[r2SCAN] potassium lutetium sulfide (KLuS2) in R-3m: energy separation ΔE to the next valence band = 0.00 eV
[r2SCAN] Ca2RhTaO6 in P21/c: energy separation ΔE to the next valence band = 0.00 eV
[r²SCAN+rVV10] Ba2HTeF in I-4m2: energy separation ΔE to the next valence band = 0.00 eV
[r2SCAN] Ra3Cu2H8 in R-3m: energy separation ΔE to the next valence band = 0.44 eV
[r2SCAN] BaAg2F4 in I41/a: energy separation ΔE to the next valence band = 0.00 eV
[r2SCAN] NaHS3 in P21: energy separation ΔE to the next valence band = 0.05 eV
[r²SCAN+rVV10] C22H18Cl2N2Pd in P-1: energy separation ΔE to the next valence band = 0.21 eV
[r²SCAN+rVV10] C12H25NO13 in P1: energy separation ΔE to the next valence band = 0.24 eV
[r²SCAN+rVV10] Li3Mg5GeBi3 in R3m: energy separation ΔE to the next valence band = 0.00 eV
[r2SCAN] NaZnRhF6 in P-31c: energy separation ΔE to the next valence band = 0.00 eV
[r²SCAN+rVV10] C2H3ClCuN in Pnma: energy separation ΔE to the next valence band = 0.00 eV
[r2SCAN] Rb2KTmF6 in C2/m: energy separation ΔE to the next valence band = 0.00 eV